| Compound | System | Method | Result |
|---|---|---|---|
| gaseous V(NHMe)4 | - | PBE0-D3(BJ) | r(V-N) between the central atom and the ligand 1.850 Å; IAO atomic charge at the V center 1.33 e; q_Bader(V), central atom 1.98 e |
| gaseous V(NHtBu)4 | - | PBE0-D3(BJ) | r(V-N) between the central atom and the ligand 1.852 Å; IAO atomic charge at the V center 1.30 e; q_Bader(V), central atom 1.98 e |
| gaseous V(NMe2)4⁺ | singlet, cation of: tetrakis(dimethylamido)vanadium | ωB97X-D3(BJ) | central atom–ligand distance d(V–N) 1.793 Å; smallest N–V–N bond angle 108 degrees; widest angle at vanadium between two V–N bonds 111 degrees |
| gaseous V(NEtMe)2 | name: bis(ethylmethylamido)vanadium | ωB97X-D3(BJ) | central atom–ligand distance d(V–N) 1.942 Å; θ(N–V–N) 175 degrees |
| gaseous V(NEtMe)⁺ | quartet, rearranged, cation of: (ethylmethylamido)vanadium | ωB97X-D3(BJ) | internuclear separation R(V–N) 1.811 Å |